Formula, System, Method, Remark, Initial-state chemical shift of the Zn 1s binding energy from its mean in the defect-free film [eV], "Zn 1s binding energy shift in the initial-state approximation, relative to the same atom without the defect [eV]"
low-density amorphous structure of InGaZnO4 at 5.53 grams per cubic centimetre, "Zn atom (bonded to 4 O; 3.36 Å from the defect) at an O vacancy holding one H (charge -1; as H on metal; the missing O was bonded to 1 Ga and 2 Zn; nearest metals Ga at 1.6 Å, Zn at 2.4 Å, Zn at 2.8 Å, Zn at 3.3 Å and Ga at 3.3 Å)", r2SCAN, "not checked against measurements; a learned potential made the glass; metals trap two of the electrons, and in HSE06 such forms are almost never as stable as charge +1; without the cell's charged background, about 0.2 eV higher per unit of positive charge; with the core hole its sign may differ", 0.36, 0.41